Calculated properties

Tl2Ga2SeTe3 (Fmm2, no. 42), uniaxial [100] strain of -1.5%
functional: optB86b-vdW
calculated E_g^dir: 0.278 eV

LiAgTa2O6 (R3), -3% biaxial strain in the (0001) plane
functional: DFT-PBE
strain energy: 15.73 meV atom⁻¹
average in-plane stress (tensile positive): -7.031 GPa

WVO4 (Cmmm, no. 65)
functional: DFT-PBE
mean atomic volume: 10.9 Å³ per atom

SnSi5C6 (P31m)
functional: RPBE
directional harmonic mean hole mass ⟨1/m_h*⟩⁻¹: 0.632 m_e

MoSeTe (P-6m2, no. 187), +2% isotropic strain within the (0001) plane
functional: PBE0@PBE
calculated VBM–CBM gap: 1.45 eV

Mo3ReS8 (Imm2), at 1 GPa
functional: GFN1-xTB (tight binding)
remark: doubtful: it relaxed to a cell whose proportions differ from the given one's by over 8%
calculated VBM–CBM gap: 0.00 eV

ordered AlP0.75As0.25 (Pm, no. 6)
functional: DFT (LDA)
remark: doubtful: it includes the strain energy of another functional's geometry
formation enthalpy: -0.56 eV per atom

L1₀-ordered AuAg
functional: WC
mean atomic volume: 16.9 Å³ per atom